SrCuHgF6 (C2) | DFT (r2SCAN) | spontaneous magnetization: 0.088 T
Cu3Ag (Cmmm) | DFT (r2SCAN) | reflectance at 450 nm: 57 % | reflectance at 550 nm: 67 % | reflectance at 633 nm: 76 % | reflectance at 650 nm: 79 %
SrAgZnSn2 (I-4m2) | DFT (r2SCAN) | occupation n_4d per Ag atom: 9.8 | EF-referenced center of mass of the occupied Ag 4d partial DOS: -5.27 eV | occupation n_3d per Zn atom: 10 | EF-referenced center of mass of the occupied Zn 3d partial DOS: -7.70 eV | occupation n_5s per Sn atom: 1.6 | EF-referenced center of mass of the occupied Sn 5s partial DOS: -7.71 eV
C13H21NO4S (C2) | r2SCAN+rVV10 | enthalpy of formation: -0.27 eV atom⁻¹